DFT results

amorphous InGaZnO4, O vacancy (charge +1; the missing O was bonded to 3 In and 1 Zn; nearest metals In at 2.1 Å, In at 2.3 Å, In at 2.4 Å, Zn at 2.4 Å and Zn at 3.0 Å)
functional: HSE06 hybrid DFT
remark: not checked against measurements; a learned potential made the glass; it may ionize in a larger cell
energy relative to the average of the two neighboring charge states (positive if this form is never stable): 0.18 eV